Calculated properties

Within LDA, CrMoO6 (No. 123) is found to have a density of states within about 0.2 eV of the Fermi level of 0.487 states/eV per atom.